Calculated properties

2H-MoS2 in P63/mmc, Cr on Mo's site / HSE06 hybrid DFT / r_min(Cr–S), charge state q = 0: 2.32 Å / distance of the Cr atom from the lattice site, charge 0: 0.01 Å / r_min(Cr–S), charge state q = -1: 2.30 Å / distance of the Cr atom from the lattice site, charge -1: 0.13 Å